{"formula": "monoclinic CaCdH2O2F2", "sg": "Pm, no. 6", "xc": "r2SCAN", "average nearest-neighbor distance around Ca (CN = 6) [Å]": 2.312, "average nearest-neighbor distance around Cd (CN = 6) [Å]": 2.303}